Cs3OCl (Pnma), (010) surface, 4.5 Å film by DFT-LDA (remark: doubtful: it includes the strain energy of another functional's geometry) -> surface energy γ 0.22 J/m²